DFT results

crystal & symmetry & system & functional & remark & result \\
\hline
(2×1) Si$_{0.5}$Ge$_{0.5}$(100) with one chlorine atom chemisorbed on each atom of the surface dimers & - & etch step (*Si)2GeCl2 + HCl(g) → (*Si)GeCl3 + *SiH (HCl breaking the Ge-Si back bond; once the site has reacted with 1 HCl), Ge site with initial bond lengths Ge-Cl 2.17, 2.19 Å and Ge-Si 2.41, 2.43 Å, breaking the 2.43 Å bond, 1.22 nm² cell & r2SCAN+rVV10 & this method missed its lab check on barriers; includes the strain of a crowded layer; one random arrangement of the alloy & activation barrier (from the adsorbed state) 1.78 eV; transition-state energy (relative to the separated reactants) 1.57 eV; reverse barrier 2.00 eV; overall barrier (largest rise from any state to a later one) 1.78 eV \\
tetragonal O1 Sn1 & P4/nmm & litharge structure, in tension along [001], other stresses relaxed & r2SCAN+rVV10 & - & transverse strain (perpendicular to the load and to [100], at 10% tensile strain) -0.5 %; transverse strain (perpendicular to the load and to [100], at 10.6% tensile strain) -0.6 %; transverse strain (perpendicular to the load and to [100], at 11.2% tensile strain) -0.6 %; transverse strain (perpendicular to the load and to [100], at 11.9% tensile strain) -0.6 %; transverse strain (perpendicular to the load and to [100], at 12.5% tensile strain) -0.6 %; transverse strain (perpendicular to the load and to [100], at 13.1% tensile strain) -0.7 % \\
cation-codoped polar orthorhombic HfO$_2$ containing Al (6.25% of cation sites) and Mo (3.12% of cation sites) & - & mechanically free, single SQS configuration Hf$_{29}$Al$_2$MoO$_{64}$, uniform polarization flip, spacer layers turn polar and polar layers turn into spacers & PBEsol & the same calculation in r2SCAN+rVV10 missed its lab check; real films switch at far lower fields & intrinsic coercive field from the path's steepest slope (forward) 9.8 MV/cm; intrinsic coercive field from the path's steepest slope (backward) 10.5 MV/cm \\
amorphous Ga-Zn oxide (Ga:Zn = 1:5) & - & O atom (bonded to 1 Ga and 3 Zn at 1.88 to 2.15 Å), defect-free, quenched sample 7 & r2SCAN & such values missed their lab check; a learned potential made the glass & quadrupole coupling C_Q of ¹⁷O -2.01 MHz; field-gradient asymmetry η 0.82 \\